{"compound": "SnZrSe3Te", "space_group": "P3m1, trigonal", "method": "mBEEF", "remark": "doubtful: it includes the strain energy of another functional's geometry", "E_form [eV per atom]": -0.79}
{"compound": "CaS3 (calcium sulfide)", "space_group": "Aea2, orthorhombic", "method": "r2SCAN", "density [g/cc]": 2.526, "average distance from each atom to its closest neighbor [angstrom]": 2.275, "unit-cell parameter a [angstrom]": 6.721, "lattice parameter b [angstrom]": 7.790, "lattice parameter c [angstrom]": 6.845, "mean shortest distance from S to any other atom [angstrom]": 2.072}
{"compound": "Ag2Ba2SeTeF2", "space_group": "P4mm, tetragonal", "system": "(100) biaxial strain, ε = +1.5%", "method": "PET-MAD-S 1.6 (machine-learned potential)", "cell volume per atom [Å³ per atom]": 24.3}
{"compound": "Co3WMo2V3Ti3", "space_group": "Imm2, orthorhombic", "method": "PBEsol", "speed of sound (longitudinal, polycrystalline) [km s⁻¹]": 6.299, "shear sound speed (polycrystalline) [km s⁻¹]": 3.355, "Debye temperature from elastic constants [K]": 471.5}
{"compound": "Bi4SeTe5", "space_group": "C2/m, monoclinic", "method": "r2SCAN", "E_form [eV per atom]": -0.21}
{"compound": "Ca2Pd3Zn intermetallic", "space_group": "R-3m, rhombohedral", "method": "MACE-MPA-0 (machine-learned potential)", "remark": "without LO-TO splitting", "top zone-centre optical mode [cm-1]": 214}
{"compound": "LiBGeO4", "space_group": "I-4", "method": "RPA@r2SCAN", "E_form [eV per atom]": -2.32}
{"compound": "AlIn2P2As", "space_group": "I-4m2, tetragonal", "system": "pressurized to 3 GPa", "method": "r2SCAN", "calculated minimum direct band gap [eV]": 1.601}
{"compound": "BaSr3Ni4Si4", "space_group": "I4mm", "system": "+0.75% biaxial strain in the (100) plane", "method": "r2SCAN", "cell volume per atom [Å³ per atom]": 24.8}
{"compound": "Be2Sn2PAs3", "space_group": "C2", "system": "+1.5% biaxial strain in the (001) plane", "method": "r2SCAN", "remark": "without LO-TO splitting", "top zone-centre optical mode [cm-1]": 514}
{"compound": "SrFe2Sb2", "space_group": "P-3m1", "method": "PET-OMat-S (machine-learned potential)", "C44 [GPa]": 20.88, "Poisson's ratio (Voigt–Reuss–Hill average)": 0.415, "speed of sound (longitudinal, polycrystalline) [km s⁻¹]": 3.107, "shear sound speed (polycrystalline) [km s⁻¹]": 1.184, "Debye temperature from elastic constants [K]": 138.4}
{"compound": "Y4O4I3Br", "space_group": "Cm, monoclinic", "method": "rVV10", "remark": "without LO-TO splitting", "top zone-centre optical mode [cm-1]": 512}
{"compound": "Zn4CdS3Se2", "space_group": "R3m, rhombohedral", "method": "r2SCAN", "E_form [eV per atom]": -0.87}
{"compound": "Zn5S3Te2", "space_group": "I-4m2, tetragonal", "method": "r2SCAN", "electron band mass [m0]": 0.16}
{"compound": "ZnCd2S3", "space_group": "Cmc21", "method": "r2SCAN", "cell volume per atom [Å³ per atom]": 23.3}
{"compound": "TaW4", "space_group": "I4/m", "method": "r2SCAN+SOC", "E_form [eV per atom]": -0.08}